Simulation summary

With DD-PBE0, we obtain for N on O's site in amorphous In-Ga-Zn oxide (In:Ga:Zn = 3:1:1) (remark: a learned potential made the glass; not checked against measurements, and a related check on crystals missed; a single hole may be bound too weakly) a standard deviation over sites of the effective correlation energy U of 0.43 eV.
With DD-PBE0, we obtain for N on O's site in amorphous In-Ga-Zn oxide (In:Ga:Zn = 1:3:2) (remark: a learned potential made the glass; not checked against measurements, and a related check on crystals missed; a single hole may be bound too weakly) a standard deviation over sites of the effective correlation energy U of 0.72 eV.
Calculations on one N atom replacing one O atom in amorphous Ga-Zn oxide (Ga:Zn atomic ratio 1:5) with HISS (remark: a learned potential made the glass; not checked against measurements, and a related check on crystals missed; a single hole may be bound too weakly) yield a standard deviation over sites of the effective correlation energy U of 0.62 eV.
With HSE06 hybrid DFT, we obtain for substitutional N at the O site in a-InGaZnO with In:Ga:Zn = 3:1:2 (remark: a learned potential made the glass; not checked against measurements, and a related check on crystals missed; a single hole may be bound too weakly) a standard deviation over sites of the effective correlation energy U of 0.92 eV.
With DD-PBE0, we obtain for N_O in a-InGaZnO4 (cooling rate 270 K/ps) (remark: a learned potential made the glass; not checked against measurements, and a related check on crystals missed; a single hole may be bound too weakly) a standard deviation over sites of the effective correlation energy U of 0.55 eV.
Calculations on substitutional N at the O site in a-InGaZnO with In:Ga:Zn = 2:3:1 with r2SCAN meta-GGA (remark: a learned potential made the glass; not checked against measurements, and a related check on crystals missed; a single hole may be bound too weakly) yield a standard deviation over sites of the effective correlation energy U of 0.55 eV.
With HISS, we obtain for N on O's site in amorphous In-Ga-Zn oxide (In:Ga:Zn = 5:1:6) (remark: a learned potential made the glass; not checked against measurements, and a related check on crystals missed; a single hole may be bound too weakly) a standard deviation over sites of the effective correlation energy U of 0.62 eV.